DFT results

We ran r2SCAN with independent particles and HSE06's gap on NaMg4AlP4 in C2/m (gap: HSE06, wavelength: 450, thickness: 500) and found that its polarization-dependent absorption edge shift is 0.65 eV, its optical absorption coefficient α at 450 nm is 4.26 per μm, its theoretical maximum solar cell efficiency for a film 500 nm thick is 19.4 % and its IPA optical dielectric constant is 7.67. When K2NiF4-type strontium orthostannate in I4/mmm, no. 139 is calculated with DFT (r2SCAN), the me* is 0.37 m_0. We ran r2SCAN+rVV10 on Bi4 Br3 in P-31m, no. 162 and found that its magnetic moment is 0.00 μ_B/atom. We ran DFT (r2SCAN) on Ca1 In1 in Pm-3m, no. 221 and found that its visible light transmission (VLT) at 10 nm film thickness is 39 % and its reflectance difference between polarizations at 633 nm is 0 points. When F1 H3 N1 in R-3m, no. 166 is calculated with the Bethe-Salpeter equation (on r2SCAN's bands), the BSE binding energy of the lowest singlet exciton is 1.858 eV, the E(first bright exciton) − E(S1) is 12 meV, the total oscillator strength per unit volume of the lowest-energy bright exciton is 2.46 per nm³ and the exciton singlet–triplet splitting is 226.8 meV. When PuCr2B6 in Immm is calculated with DFT (r2SCAN), the bulk modulus B0 is 242 GPa. When C2 Cs1 In1 O6 in R-3c, no. 167 is calculated with DFT (r2SCAN), the volume is 15.2 A^3/atom. We ran r2SCAN+rVV10 on Cr1 Hg3 O6 in R3m, no. 160 (non-spin-polarized) and found that its mass density is 8.23 g cm⁻³ and its E_coh is 3.28 eV per atom. When Cs2 Hf1 O3 in Cmcm, no. 63 is calculated with DFT (r2SCAN), the mass density is 6.33 g cm⁻³, the ΔE vs. competing phases is -71 meV/atom and the E_coh is 5.40 eV per atom. We ran DFT (r2SCAN) on MgNi2Si in Fm-3m and found that its computed E_gap is 0.00 eV. When Cl3 Hg3 P1 in P-3m1, no. 164 is calculated with hybrid DFT (HSE06), the computed smallest direct band-gap energy Eg,dir is 2.60 eV. When Ge1 S3 Sc1 in P-31m, no. 162 is calculated with r2SCAN+rVV10, the formation energy is -1.23 eV per atom. We ran r2SCAN+rVV10 on Ac1 K1 O2 in R-3m, no. 166 and found that its static k value is 15.6. We ran DFT (r2SCAN) on SrC4O4 in C2/c (remark: without LO-TO splitting) and found that its highest Γ-point phonon frequency is 1837 cm⁻¹. We ran DFT (r2SCAN) on Al2 Mg1 Ru2 in I4/mmm, no. 139 and found that its computed E_gap is 0.00 eV. We ran DFT-PBEsol on Ga1 Ni4 Sr1 in P-6m2, no. 187 and found that its mass density is 7.49 g cm⁻³ and its D(EF) is 0.85 per eV per atom.